{"compound": "SiOCN (amorphous, 11 at% H, model formula Si40O40N18C10H14)", "system": "one Ne atom, most stable site in a single supercell, center 2.65 Å from the nearest unperturbed host atom, shortest guest–host distance d(Ne–H) = 2.65 Å", "method": "PBE0-D3(BJ) on r²SCAN+rVV10 geometries", "remark": "not checked against measurements; the glass is a bond-switching model", "E(host + dissolved gas) − E(host) − E(free gas) [eV]": -0.09}
{"compound": "V2AlC (vanadium aluminum carbide)", "space_group": "P63/mmc, no. 194", "system": "Cu(V) defect", "method": "optB86b-vdW on r²SCAN geometries", "remark": "not checked against measurements", "heat of solution of copper (references: bulk Cu and bulk V) [eV]": 2.54}